Task: estimate the HSEsol result for C4H10Br2CuN10 (space group P-1) (at 4 GPa).
Answer: harmonic mean of the directional hole effective masses 2.088 m₀ and largest on-site spin moment 0.653 μB

Q: What does GGA-PBEsol give for Li4BaAs2 (space group R-3m)?
A: The harmonic mean of the directional hole effective masses is 0.374 m₀.

Task: estimate the mTASK result for Au3NbS3Se (space group R3m, rhombohedral).
Answer: harmonic mean of the directional hole effective masses 0.568 m₀

Task: estimate the GGA-PBEsol result for Na2I3Br (space group C2/m, monoclinic) (remark: doubtful).
Answer: harmonic mean of the directional hole effective masses 1.399 m₀

Task: estimate the r²SCAN result for Mg3MnO4 (space group Pmmm, orthorhombic).
Answer: harmonic mean of the directional hole effective masses 2.130 m₀, G_H 110.0 GPa, Hill-averaged Young's modulus 270.2 GPa, largest on-site spin moment 4.292 μB, M_orb for the most magnetic atomic species 0.002 μB and Poisson's ratio (Voigt–Reuss–Hill average) 0.228

Q: What does rev-vdW-DF2 give for YbBr2 (space group P-3m1) (remark: 4f levels left out)?
A: The harmonic mean of the directional hole effective masses is 1.101 m₀.

Task: estimate the mTASK result for Ag2SnCl6 (space group R-3, rhombohedral) (-3% biaxial strain in the (0001) plane) (remark: doubtful).
Answer: harmonic mean of the directional hole effective masses 2.398 m₀

Task: estimate the r²SCAN result for Mg3Sn2ZnO6 (space group P4mm, tetragonal) (at 4.5 GPa).
Answer: harmonic mean of the directional hole effective masses 1.729 m₀

Task: estimate the rVV10 result for SrPtCl6 (space group R-3m) (remark: doubtful).
Answer: harmonic mean of the directional hole effective masses 1.584 m₀

Task: estimate the r²SCAN result for Ag2CdSiS3Te (space group Pm, monoclinic).
Answer: harmonic mean of the directional hole effective masses 0.781 m₀ and energy relative to the ordered Cm structure 3.425 meV/atom

Q: What does DFT-LDA give for Cs6RbKAg4P4 (space group Cm, monoclinic)?
A: The harmonic mean of the directional hole effective masses is 1.329 m₀.

Task: estimate the rVV10 result for SiCl2F3I (space group Cmce) (at 0.5 GPa).
Answer: harmonic mean of the directional hole effective masses 1.251 m₀

Task: estimate the GGA-PBEsol result for HgZnO2 (space group R-3m, rhombohedral) (-2.4% biaxial strain in the (10-10) plane) (remark: doubtful: a label or description may not fit the structure that was computed).
Answer: harmonic mean of the directional hole effective masses 1.092 m₀, strain energy per atom 11.58 meV/atom and direction-averaged in-plane stress σ_ip (positive for tension) -5.322 GPa

Q: What does mBJ give for Rb2LaInO4 (space group P2/m)?
A: The harmonic mean of the directional hole effective masses is 1.786 m₀.

Task: estimate the BEEF-vdW result for ZrSn2SSe5 (space group P3m1, trigonal).
Answer: harmonic mean of the directional hole effective masses 0.616 m₀

Q: What does r²SCAN give for Li2CdSi (space group F-43m)?
A: The harmonic mean of the directional hole effective masses is 0.118 m₀.

Task: estimate the r²SCAN result for Zn3InAlS6 (space group R3, rhombohedral) (on the lattice of Zn3InAlSe6).
Answer: harmonic mean of the directional hole effective masses 0.994 m₀

Task: estimate the MVS result for Ag2LaYS4 (space group I-4m2).
Answer: harmonic mean of the directional hole effective masses 0.602 m₀

Task: estimate the GLLB-SC result for chalcopyrite AgGaS2.
Answer: harmonic mean of the directional hole effective masses 0.548 m₀

Q: What does r²SCAN give for H8NC3Cl (space group P2_1/c, monoclinic) (-1.2% uniaxial strain along [010])?
A: The harmonic mean of the directional hole effective masses is 3.474 m₀.

Task: estimate the PBEsol+D3(BJ) result for C20H28Cl2O4 (space group P21/c) (remark: doubtful).
Answer: harmonic mean of the directional hole effective masses 5.686 m₀

Q: What does r²SCAN give for PdSiS (space group Pca2_1, orthorhombic)?
A: The harmonic mean of the directional hole effective masses is 0.401 m₀.

Q: What does GGA-PBEsol give for CsKIn2F6 (space group R3, rhombohedral) (+2.4% biaxial strain in the (10-10) plane) (remark: doubtful)?
A: The harmonic mean of the directional hole effective masses is 1.589 m₀.

Q: What does rev-vdW-DF2 give for Ga6Al2Se5S3 (space group P3m1)?
A: The harmonic mean of the directional hole effective masses is 0.388 m₀.

Task: estimate the r2SCAN+rVV10 result for rutile SnO2 (space group P42/mnm) (+3% biaxial strain in the (100) plane, other dimensions held).
Answer: harmonic mean of the directional hole effective masses 1.534 m₀, strain energy per atom 31.89 meV/atom and direction-averaged in-plane stress σ_ip (positive for tension) 13.26 GPa

Task: estimate the HLE16 result for CsSrBi (space group P4/nmm, tetragonal) (at 3 GPa).
Answer: harmonic mean of the directional hole effective masses 1.105 m₀ and median optical transition energy 3.983 eV

Task: estimate the r2SCAN+D3(BJ) result for C8H5ClN4 (space group P-1, triclinic) (at 4.5 GPa).
Answer: harmonic mean of the directional hole effective masses 1.161 m₀

Q: What does r2SCAN+D4 give for hexagonal GaS (+0.75% uniaxial strain along [11-20])?
A: The harmonic mean of the directional hole effective masses is 0.546 m₀.

Task: estimate the r2SCAN+D3(BJ) result for Lu2S3 (space group R-3m, rhombohedral) (+2% biaxial strain in the (0001) plane, other dimensions held).
Answer: harmonic mean of the directional hole effective masses 0.856 m₀, strain energy per atom 7.321 meV/atom and direction-averaged in-plane stress σ_ip (positive for tension) 2.555 GPa

Task: estimate the r2SCAN+rVV10 result for C2H7N3S2 (space group P-1, triclinic) (at 1 GPa) (remark: doubtful).
Answer: harmonic mean of the directional hole effective masses 3.990 m₀

Task: estimate the rev-vdW-DF2 result for Zn2In2S2Se3 (space group P-3m1, trigonal) (remark: doubtful: the gap is so narrow that the bands may be inverted).
Answer: harmonic mean of the directional hole effective masses 0.848 m₀

Q: What does rev-vdW-DF2 give for Ga2Si4O11 (space group P-1, triclinic) (on the lattice of Al2Si4O11) (remark: doubtful)?
A: The harmonic mean of the directional hole effective masses is 5.023 m₀.